Calculated properties

Y$_2$Rh$_5$Zn$_2$Sb in P4/mbm, 121Sb Mössbauer spectroscopy / DFT-r2SCAN / δ(Sb) relative to InSb 2.53 mm/s / Mössbauer quadrupole coupling of antimony -2.54 mm/s / principal EFG component V$_{zz}$ at the Sb site 5.79 ×10²¹ V/m² / η$_Q$(Sb) 0.00
SbNSe in P2$_1$/c, 121Sb Mössbauer spectroscopy / r2SCAN+rVV10 / δ(Sb) relative to InSb -3.75 mm/s / Mössbauer quadrupole coupling of antimony 12.14 mm/s / principal EFG component V$_{zz}$ at the Sb site -27.7 ×10²¹ V/m² / η$_Q$(Sb) 0.62
Pd9Ag2Sb in P4/mmm, 121Sb Mössbauer spectrum / DFT-r2SCAN / δ(Sb) relative to InSb 0.81 mm/s / Mössbauer quadrupole coupling of antimony 1.74 mm/s / principal EFG component V$_{zz}$ at the Sb site -3.97 ×10²¹ V/m² / η$_Q$(Sb) 0.00
Na$_2$NpSbTe$_4$ in P2/m, 121Sb Mössbauer spectroscopy / r2SCAN+rVV10 / δ(Sb) relative to InSb -7.16 mm/s / Mössbauer quadrupole coupling of antimony -1.66 mm/s / principal EFG component V$_{zz}$ at the Sb site 3.80 ×10²¹ V/m² / η$_Q$(Sb) 0.61
Sc$_4$SbSe$_2$S in P2/m, 121Sb Mössbauer spectroscopy / DFT-r2SCAN / δ(Sb) relative to InSb 1.57 mm/s / Mössbauer quadrupole coupling of antimony -0.64 mm/s / principal EFG component V$_{zz}$ at the Sb site 1.45 ×10²¹ V/m² / η$_Q$(Sb) 0.58
CuAu-ordered InGaSb$_2$ in P$\bar{4}$m2, 121Sb Mössbauer spectroscopy / r2SCAN+rVV10 / δ(Sb) relative to InSb 0.53 mm/s / Mössbauer quadrupole coupling of antimony 1.86 mm/s / principal EFG component V$_{zz}$ at the Sb site -4.25 ×10²¹ V/m² / η$_Q$(Sb) 0.73
TlZnSbSe$_3$ in P2$_1$/m, 121Sb Mössbauer spectroscopy / r2SCAN+rVV10 / δ(Sb) relative to InSb -7.34 mm/s / Mössbauer quadrupole coupling of antimony 3.50 mm/s / principal EFG component V$_{zz}$ at the Sb site -7.99 ×10²¹ V/m² / η$_Q$(Sb) 0.09
RhGaSb in F$\bar{4}$3m, 121Sb Mössbauer spectroscopy / DFT-r2SCAN / δ(Sb) relative to InSb 0.63 mm/s / Mössbauer quadrupole coupling of antimony 0.00 mm/s
K2Zn2SbAs in P-6m2, 121Sb Mössbauer spectrum / r2SCAN+rVV10 / δ(Sb) relative to InSb 1.58 mm/s / Mössbauer quadrupole coupling of antimony 1.79 mm/s / principal EFG component V$_{zz}$ at the Sb site -4.07 ×10²¹ V/m² / η$_Q$(Sb) 0.00
Sr$_2$ScSbO$_6$ in I4/m, 121Sb Mössbauer spectroscopy / DFT-r2SCAN / δ(Sb) relative to InSb 8.68 mm/s / Mössbauer quadrupole coupling of antimony -0.36 mm/s / principal EFG component V$_{zz}$ at the Sb site 0.82 ×10²¹ V/m² / η$_Q$(Sb) 0.00
FeSbTe in P21/c, 121Sb Mössbauer spectrum / DFT-r2SCAN / δ(Sb) relative to InSb -0.47 mm/s / Mössbauer quadrupole coupling of antimony 14.29 mm/s / principal EFG component V$_{zz}$ at the Sb site -32.6 ×10²¹ V/m² / η$_Q$(Sb) 0.70
Sr2Pt6SbAs in Pmmn, 121Sb Mössbauer spectrum / DFT-r2SCAN / δ(Sb) relative to InSb 2.49 mm/s / Mössbauer quadrupole coupling of antimony 3.74 mm/s / principal EFG component V$_{zz}$ at the Sb site -8.53 ×10²¹ V/m² / η$_Q$(Sb) 0.56
Mn$_5$Rh$_6$Sb in Immm, 121Sb Mössbauer spectroscopy / DFT-r2SCAN / δ(Sb) relative to InSb 3.22 mm/s / Mössbauer quadrupole coupling of antimony -0.41 mm/s / principal EFG component V$_{zz}$ at the Sb site 0.94 ×10²¹ V/m² / η$_Q$(Sb) 0.16
Mg$_2$Sb in C2/m, 121Sb Mössbauer spectroscopy / DFT-r2SCAN / δ(Sb) relative to InSb 0.28 mm/s / Mössbauer quadrupole coupling of antimony 1.83 mm/s / principal EFG component V$_{zz}$ at the Sb site -4.17 ×10²¹ V/m² / η$_Q$(Sb) 0.79
Ca$_4$BiSbS in Cmcm, 121Sb Mössbauer spectroscopy / r2SCAN+rVV10 / δ(Sb) relative to InSb 1.37 mm/s / Mössbauer quadrupole coupling of antimony 4.87 mm/s / principal EFG component V$_{zz}$ at the Sb site -11.1 ×10²¹ V/m² / η$_Q$(Sb) 0.04
TiNbSb in I4/mmm, 121Sb Mössbauer spectroscopy / DFT-r2SCAN / δ(Sb) relative to InSb 2.26 mm/s / Mössbauer quadrupole coupling of antimony 1.12 mm/s / principal EFG component V$_{zz}$ at the Sb site -2.56 ×10²¹ V/m² / η$_Q$(Sb) 0.13
Sc$_4$AuC$_2$Sb in P$\bar{6}$m2, 121Sb Mössbauer spectroscopy / DFT-r2SCAN / δ(Sb) relative to InSb -0.71 mm/s / Mössbauer quadrupole coupling of antimony 15.34 mm/s / principal EFG component V$_{zz}$ at the Sb site -35.0 ×10²¹ V/m² / η$_Q$(Sb) 0.00
ScNbSb in I4/mmm, 121Sb Mössbauer spectroscopy / DFT-r2SCAN / δ(Sb) relative to InSb 2.19 mm/s / Mössbauer quadrupole coupling of antimony 0.04 mm/s / principal EFG component V$_{zz}$ at the Sb site -0.08 ×10²¹ V/m² / η$_Q$(Sb) 0.00
La4SbAs2S in Imma, 121Sb Mössbauer spectrum / r2SCAN+rVV10 / δ(Sb) relative to InSb 1.03 mm/s / Mössbauer quadrupole coupling of antimony -0.54 mm/s / principal EFG component V$_{zz}$ at the Sb site 1.23 ×10²¹ V/m² / η$_Q$(Sb) 0.79
BaPdBiSb in Cmcm, 121Sb Mössbauer spectroscopy / r2SCAN+rVV10 / δ(Sb) relative to InSb -0.52 mm/s / Mössbauer quadrupole coupling of antimony -13.91 mm/s / principal EFG component V$_{zz}$ at the Sb site 31.7 ×10²¹ V/m² / η$_Q$(Sb) 0.66
anti-La2O3-type Mg$_3$Sb$_2$, 121Sb Mössbauer spectroscopy / r2SCAN+rVV10 / δ(Sb) relative to InSb 1.29 mm/s / Mössbauer quadrupole coupling of antimony -1.39 mm/s / principal EFG component V$_{zz}$ at the Sb site 3.16 ×10²¹ V/m² / η$_Q$(Sb) 0.00
Ba$_5$Al$_5$Sb in P$\bar{6}$m2, 121Sb Mössbauer spectroscopy / DFT-r2SCAN / δ(Sb) relative to InSb 0.83 mm/s / Mössbauer quadrupole coupling of antimony 0.64 mm/s / principal EFG component V$_{zz}$ at the Sb site -1.47 ×10²¹ V/m² / η$_Q$(Sb) 0.00
Y$_3$SbAs$_2$ in P$\bar{3}$m1, 121Sb Mössbauer spectroscopy / r2SCAN+rVV10 / δ(Sb) relative to InSb 1.40 mm/s / Mössbauer quadrupole coupling of antimony 0.17 mm/s / principal EFG component V$_{zz}$ at the Sb site -0.39 ×10²¹ V/m² / η$_Q$(Sb) 0.00
Nb$_4$C$_2$SbAs in P$\bar{6}$m2, 121Sb Mössbauer spectroscopy / DFT-r2SCAN / δ(Sb) relative to InSb 0.66 mm/s / Mössbauer quadrupole coupling of antimony 7.28 mm/s / principal EFG component V$_{zz}$ at the Sb site -16.6 ×10²¹ V/m² / η$_Q$(Sb) 0.00